formula; functional; remark; ΔE‡ from the separately adsorbed reactants [eV]
reaction Mo(OH)* + H* → Mo* + H2O* on Mo(321); RPBE//rev-vdW-DF2; "the saddle is only one stage's, and another may be higher; DFT didn't follow the whole path"; 1.88
Langmuir–Hinshelwood step RuCl4* + AlH3* → AlH3Cl* + RuCl3* on Ru(0001); optB88-vdW//rev-vdW-DF2; "the same calculation in rev-vdW-DF2 missed its lab check; the saddle is only one stage's, and another may be higher; DFT didn't follow the whole path"; 0.39